Simulation summary

Os$_{2}$Al$_{3}$ (I4/mmm), 0.2 atomic percent excess aluminum by RPBE + transition-state theory with r2SCAN vibrations (remark: the same calculation in r2SCAN missed its lab check on diffusion in compounds; a lower path may exist; uses lower magnetic states in which it wasn't relaxed) -> Arrhenius activation energy at 300 °C of the net-transport (not tracer) diffusivity of Os (along c) 3.25 eV, log10 of the net-transport (not tracer) diffusivity of Os in cm²/s at 100 °C (along c) -48.4, log10 of the net-transport (not tracer) diffusivity of Os in cm²/s at 300 °C (along c) -33.1, log10 of the net-transport (not tracer) diffusivity of Os in cm²/s at 400 °C (along c) -28.8
OsSi (Pm-3m), 0.2 atomic percent excess osmium by RPBE + transition-state theory with r2SCAN vibrations (remark: the same calculation in r2SCAN missed its lab check on diffusion in compounds; a lower path may exist) -> Arrhenius activation energy at 300 °C of the net-transport (not tracer) diffusivity of Os 3.13 eV, log10 of the net-transport (not tracer) diffusivity of Os in cm²/s at 100 °C -48.1, log10 of the net-transport (not tracer) diffusivity of Os in cm²/s at 300 °C -33.3, log10 of the net-transport (not tracer) diffusivity of Os in cm²/s at 400 °C -29.2
OsAl (Pm-3m), 0.2 atomic percent excess aluminum by PBEsol + transition-state theory with r2SCAN vibrations (remark: the same calculation in r2SCAN missed its lab check on diffusion in compounds; a lower path may exist) -> Arrhenius activation energy at 300 °C of the net-transport (not tracer) diffusivity of Os 3.66 eV, log10 of the net-transport (not tracer) diffusivity of Os in cm²/s at 100 °C -52.9, log10 of the net-transport (not tracer) diffusivity of Os in cm²/s at 300 °C -35.6, log10 of the net-transport (not tracer) diffusivity of Os in cm²/s at 400 °C -30.9